compound; symmetry; system; method; remark; result; experiment
Ag2B2SSe3; C2; C2 ordered phase, 33% dissimilar pairs; PET-OMat-S (machine-learned potential); -; formation enthalpy -0.10 eV atom⁻¹; -
AuMgSi2Sr; I-4m2; -; r²SCAN+rVV10; -; formation enthalpy -0.53 eV atom⁻¹; -
Ag4Cd2GeS8Si; Pm; biaxially strained by -2% in the (001) plane; HSE06; -; "calculated direct band gap 2.087 eV; strain energy E_s 4.767 meV per atom; direction-averaged in-plane stress σ_ip (positive for tension) -1.547 GPa"; -
WTi3S4Se4; R3m; -; PBEsol; -; electronic DOS in a window of about ±0.4 eV centered on the Fermi energy 0.459 states/eV per atom; -
Mg2Pb5S5Se2; R3m; -; PET-OMAD-S (machine-learned potential); -; "elastic stiffness constant C44 43.50 GPa; Hill-averaged Poisson ratio 0.287; longitudinal wave speed c_L in a polycrystal 3.676 km/s; transverse sound velocity v_t of the polycrystalline aggregate 2.008 km/s; Debye temperature (elastic) 231.0 K"; -
CO2; P4_2/mnm; 4 GPa; HSE06+D3; -; lowest zone-center optical phonon frequency (negative if imaginary) 134.7 cm⁻¹; -
AlNbO6Sr2; P4/mmm; -1% strain applied along the [001] axis; PBEsol; -; volume per atom 11.9 A^3/atom; -
CoMnPd2; I4/mmm; -; OFR2; -; "electronic DOS in a window of about ±0.2 eV centered on the Fermi energy 0.646 states/eV per atom; mean Fermi speed 3.707 10⁵ m/s; spin polarization around the Fermi energy -48.91 %; largest atomic spin magnetic moment 3.741 μ_B"; -
MoRh8; I4/mmm; -; AM05; doubtful: it includes the strain energy of another functional's geometry; formation enthalpy -0.12 eV atom⁻¹; -
GeIr5; C2/m; -; PET-MAD-S 1.6 (machine-learned potential); -; volume per atom 14.3 A^3/atom; -
Ba5Mg; P4/mmm; -; HSE06; -; calculated band gap 0.00 eV; -
Fe2N; Pbcn; -; PBEsol; -; net magnetization 0.91 μB per atom; saturation moment per atom 0.033 μB (ζ)